Computed values

formula; space group; system; method; remark; result
Nb13Rh3; Amm2, no. 38; neutral missing Nb atom (site 7 of 7), Nb-rich limit, 32-atom supercell; MACE-MPA-0 (machine-learned potential); -; E_f 2.75 eV
Ni2Fe2CoPd2; Pm; -; r2SCAN; -; "density of states N(E) averaged over approximately EF ± 0.4 eV 0.880 states/eV per atom; spin polarization around the Fermi energy -69.46 %; largest atomic spin magnetic moment 2.996 Bohr magnetons"
Y2AgSe; Cmcm, no. 63; (001) surface plane, d_slab = 4.1 Å; r2SCAN; -; "mean NN distance 2.839 angstrom; height difference between the highest and lowest nuclei in the film 2.547 angstrom; shortest interatomic distance d_min 2.772 angstrom"
ScZn2; P63/mmc, no. 194; neutral Sc on the Zn site (12-fold site), Zn-rich limit, 36-atom supercell; SevenNet-l3i5 (machine-learned potential); -; E_f 1.49 eV
MgPb3S2Se2; R3m, no. 160; (11-20) surface plane, d_slab = 8.2 Å; PET-MAD-S 1.6 (machine-learned potential); -; surface energy 0.29 J/m^2
L12 Fe3Ni; Pm-3m; (111) surface, 8.0 Å film; PBEsol; doubtful; density of states N(E) averaged over approximately EF ± 0.2 eV 1.292 states/eV per atom
La2Ni3Si2; C2/m, no. 12; (001) surface plane, d_slab = 11.9 Å; r2SCAN+rVV10; -; surface energy 1.65 J/m^2
Mg2LaCo9; R-3m, no. 166; substitutional Fe impurity at the Co site (6-fold site), doped with 3.7% iron; PBEsol; -; "length of lattice vector a 4.857 angstrom; unit cell dimension c 23.43 angstrom; mean dopant–neighbour distance over the 6 closest atoms 2.378 angstrom; ΔV/V (per-atom volumes) 0.209 %"